BaZr2O5 [Pnma], (011) surface; DFT (r2SCAN); surface energy 0.9 J/m²
Mg₄Sb₂O₉ [P-3c1]; hybrid DFT (HSE06); theoretical least direct gap 4.85 eV
Hf₂TiO₆ [Pbcn]; Meep, on r2SCAN with the gap of HSE06; wire-grid extinction ratio at 193 nm 27.1 dB; wire-grid transmittance at 193 nm 30 %
NdAuGa₃ [I4mm]; isotropic Eliashberg theory in r2SCAN; superconducting temperature by isotropic Eliashberg theory in r2SCAN 0.1 K
SrIn2As2 [R-3m]; DFT (r2SCAN); volume 29 Å³ per atom
orthorhombic Y₂TiO₅; DFT (r2SCAN); density 4.74 g/cm³; energy above competing phases -20 meV/atom; cohesive energy 7.13 eV/atom
ordered Mg₀.₇₅Zn₀.₂₅S [Pmn2₁]; hybrid DFT (HSE06); theoretical band gap 4.2 eV
RbCuMnS2 [Cmme]; DFT (r2SCAN); formation energy -1.0 eV per atom
Hg₃BeTe₄ [I-42m], temperature: 300; r2SCAN+rVV10; lattice thermal conductivity along c at 300 K by the Boltzmann equation in r2SCAN 0.57 W/(m K)
SrHf₄S₈ [C2/m]; r2SCAN+rVV10; net magnetic moment 0.0 μB per atom
alpha-SrSiO₃ [C2/c]; DFT (r2SCAN); density 3.65 g/cm³; energy above competing phases -57 meV/atom; cohesive energy 6.25 eV/atom [expt.: density 3.65 g/cm³ (monoclinic)]
Zr₂NiCu [P2₁/m]; DFT (r2SCAN); density 7.44 g/cm³; energy above competing phases 15 meV/atom; cohesive energy 5.28 eV/atom; states at Fermi level 0.60 per eV per atom